Simulation summary

Q: What does DFT-r2SCAN give for HgNBr (P21/c) (at 4 GPa)?
A: The me* is 0.28 mₑ.

Q: What does DFT (LDA) give for the titanium oxide TiO2 (P3_221, No. 154) (+0.75% isotropic strain within the (0001) plane)?
A: The me* is 1.68 mₑ.
Experimentally, unstrained TiO2 (anatase, I41/amd) has an electron mass of 1 m_e (single crystal).

Task: estimate the DFT-PBEsol result for a sheet of cadmium tin oxide CdSn3O4.
Answer: me* 3.06 mₑ

Q: What does DFT-PBEsol give for LiNbCl6 (R-3) (-0.8% uniaxial strain along [0001])?
A: The me* is 1.44 mₑ.

Q: What does rev-vdW-DF2 give for the platinum zinc oxide PtZnO2 (P4/nmm, No. 129) (-2.25% isotropic strain within the (001) plane) (remark: doubtful)?
A: The me* is 0.22 mₑ.

Task: estimate the DFT-r2SCAN result for the zinc phosphide ZnP4 (P2_1/c, No. 14) (remark: doubtful: the gap is so narrow that the bands may be inverted).
Answer: me* 0.39 mₑ

Q: What does DFT-PBE give for ordered Ba0.5Sr0.5FCl (Imma, No. 74) (under uniaxial strain of +0.75% in the [001] direction)?
A: The me* is 0.59 mₑ.

Task: estimate the DFT-r2SCAN result for ordered PbHf0.5Ti0.5O3 (P4/mmm, No. 123) (remark: doubtful).
Answer: me* 0.79 mₑ

Task: estimate the r2SCAN+rVV10 result for B6P5N (Cm, No. 8) (sheared by +3% between the [100] and [010] axes).
Answer: me* 0.36 mₑ

Q: What does DFT (LDA) give for the cadmium tin oxide CdSn5O6 (Cm, No. 8)?
A: The me* is 0.41 mₑ.

Q: What does DFT-r2SCAN give for hexagonal CdSe?
A: The me* is 0.10 mₑ.
Experimentally, it has an electron mass of 0.13 m_e (mean value).

Task: estimate the RPBE result for ordered Ge1.5Si1.5N4 (R3, No. 146) (under uniaxial strain of +1.5% in the [0001] direction).
Answer: me* 0.33 mₑ